formula	system	method	mean bond length of Al (inside a domain) [Å]	mean bond length of Mg (inside a domain) [Å]	mean bond length of Zr (inside a domain) [Å]	mean bond length of Al (at the wall) [Å]	mean bond length of Mg (at the wall) [Å]	mean bond length of Zr (at the wall) [Å]
w-Al$_{0.667}$Mg$_{0.167}$Zr$_{0.167}$N with a 180° domain wall on (11$\bar{2}$0)	armchair inversion domain wall, one random 240-site supercell	r²SCAN+rVV10	1.910	2.062	2.064	1.905	2.058	2.069